r2SCAN+rVV10 predicts that MgTa2O6(100) on a SiO2(101) (I-42d) substrate has a minimum atom–atom distance between film and substrate of 1.65 Å.

r2SCAN+rVV10 gives Cu2CdSiS4(010) on a CuPN2(110) substrate a work of interfacial separation of 0.702 J/m², a minimum atom–atom distance between film and substrate of 1.96 Å and an interfacial dipole shift of -0.497 eV.

r2SCAN+rVV10 with HSE06 band edges gives Cc Cu2GeS3(010) on Fm-3m GeTe(110), fit 2 a valence-band offset (Cu2GeS3 minus GeTe) of -0.996 eV and a conduction-band offset (Cu2GeS3 minus GeTe) of -0.0471 eV.

r2SCAN+rVV10 gives CuMnAs(100) on a Ba2Bi2O5(100) substrate (remark: this method failed a lab check: work of separation) a work of interfacial separation of 1.07 J/m².

r2SCAN+rVV10 with HSE06 band edges gives RbCaF3(100) with an YCo5(11-21) overlayer (remark: this method failed a lab check: a barrier's change between two metals on one substrate) an Ec − EF at the interface of 2.65 eV and an EF − Ev at the interface of 6.07 eV.

a dielectric-dependent hybrid with spin–orbit coupling gives Ba0.5Ca0.5SnO3/SrHfO3, (001) orientation, at the in-plane lattice constant of KTaO3 (remark: this method failed a lab check: barrier for electrons) a conduction-band offset (SrHfO3 minus Ba0.5Ca0.5SnO3) of 2.38 eV.

r2SCAN+rVV10 gives ZnSiAs2(100) on an InPO4(011) substrate a work of interfacial separation of 1.19 J/m², a minimum atom–atom distance between film and substrate of 2.08 Å and an interfacial dipole shift of -0.786 eV.

r2SCAN+rVV10 predicts that Im-3m W(100) on Aea2 Si2CN4(100) has a minimum atom–atom distance between film and substrate of 2.09 Å and an interfacial dipole shift of -0.320 eV.

DFT (r2SCAN) gives Pt3Cu on amorphous ZrO2 (remark: a learned potential made the glass; this method failed a lab check: effective work function on HfO₂) a WF_eff of 4.94 eV.

r2SCAN+rVV10 gives MnBi(10-10) on a TiN(100) substrate a work of interfacial separation of 0.721 J/m², a minimum atom–atom distance between film and substrate of 3.02 Å and a work function difference (MnBi minus TiN) of 1.60 eV.

r2SCAN+rVV10 predicts that La4Ti3O12(0001) on a MgF2(101) substrate, fit 2 has a work of interfacial separation of 0.845 J/m², a minimum atom–atom distance between film and substrate of 2.10 Å and an interfacial dipole shift of -1.11 eV.

r2SCAN+rVV10 with HSE06 band edges predicts that the KNO3(11-20)/PbI2(0001) interface has a valence-band offset (KNO3 minus PbI2) of -1.25 eV and a conduction-band offset (KNO3 minus PbI2) of 1.60 eV.

r2SCAN+rVV10 predicts that BaNb4O6(001) on a Cu(110) substrate, fit 3 has a work of interfacial separation of 1.49 J/m², a minimum atom–atom distance between film and substrate of 2.01 Å and a work function difference (BaNb4O6 minus Cu) of -1.22 eV.

r2SCAN+rVV10 gives PtCoO2(0001) on a Ca2Nb2O7(110) substrate a minimum atom–atom distance between film and substrate of 2.01 Å and an interfacial dipole shift of 0.919 eV.

DFT (r2SCAN) gives ScTa2C3 (P-3m1, #164) a net spin moment of 0.00 μB/atom.

r2SCAN+rVV10 gives Fm-3m BaSe(100) on I-42d CuGaSe2(110) a work of interfacial separation of 0.434 J/m², a minimum atom–atom distance between film and substrate of 2.42 Å and an interfacial dipole shift of -1.72 eV.

r2SCAN+rVV10 with HSE06 band edges predicts that the CaF2(110)/NiF2(100) interface has a valence-band offset (CaF2 minus NiF2) of -0.875 eV and a conduction-band offset (CaF2 minus NiF2) of 2.63 eV.

r2SCAN+rVV10 gives R-3c Cr2O3(0001) on Fd-3m Si(111) a minimum atom–atom distance between film and substrate of 1.70 Å.

r2SCAN with HSE06 band edges gives Ni3Al deposited on amorphous SiO2 (remark: a learned potential made the glass; doubtful) an EF − Ev at the interface of 4.86 eV.

r2SCAN+rVV10 predicts that ZrMo2(100) on a Sb2S3(100) substrate has a minimum atom–atom distance between film and substrate of 2.38 Å and an interfacial dipole shift of -1.50 eV.

r2SCAN+rVV10 predicts that Mg(10-10) on an YFeO3(110) substrate has a minimum atom–atom distance between film and substrate of 1.95 Å and an interfacial dipole shift of 0.672 eV.

r2SCAN+rVV10 gives MoP2(111) on a Sb2S3(100) substrate a minimum atom–atom distance between film and substrate of 2.48 Å and an interfacial dipole shift of 0.323 eV.

r2SCAN+rVV10 with HSE06 band edges predicts that the Cs2P3(111)/CuInSe2(101) interface has a valence-band offset (Cs2P3 minus CuInSe2) of 1.04 eV and a conduction-band offset (Cs2P3 minus CuInSe2) of 1.68 eV.

r2SCAN+rVV10 with HSE06 band edges predicts that the InAs(110)/cubic C(110) interface, fit 2 has a valence-band offset (InAs minus C) of 0.0735 eV and a conduction-band offset (InAs minus C) of -4.94 eV.

r2SCAN+rVV10 gives TaB2(10-11) on a Ba2ZnO3(001) substrate a minimum atom–atom distance between film and substrate of 1.92 Å and an interfacial dipole shift of 2.09 eV.

an estimate of the branch point (r2SCAN+rVV10) predicts that zinc-blende GaP (F-43m) has a charge neutrality level (CNL) measured from the top of the valence band of 0.41 eV.

r2SCAN+rVV10 gives PbS(100) on a MgSe(100) substrate a work of interfacial separation of 0.383 J/m², a minimum atom–atom distance between film and substrate of 2.78 Å and an interfacial dipole shift of -0.532 eV.

hybrid DFT (HSE06) predicts that zinc tungstate (P2/c, #13) has a theoretical smallest valence-to-conduction band separation at the same k-point of 4.44 eV and a theoretical band-gap energy (incl. SOC) of 4.41 eV.

DFT (r2SCAN) predicts that KBiF4 (P4/mmm, #123) has a formation energy of -2.77 eV/atom.

r2SCAN+rVV10 with HSE06 band edges predicts that K2PtS2(011) with a CrSb(10-11) overlayer (remark: this method failed a lab check: a barrier's change between two metals on one substrate) has an Ec − EF at the interface of 0.770 eV and an EF − Ev at the interface of 1.63 eV.

r2SCAN+rVV10 predicts that Im-3m Li(100) on Pm-3m HfIr3(100) has a work of interfacial separation of 3.37 J/m², a minimum atom–atom distance between film and substrate of 2.56 Å and a work function difference (Li minus HfIr3) of -2.19 eV.

r2SCAN+rVV10 gives InGaO3(0001) on an YPO4(110) substrate, fit 2 a work of interfacial separation of 1.22 J/m², a minimum atom–atom distance between film and substrate of 1.90 Å and an interfacial dipole shift of -0.135 eV.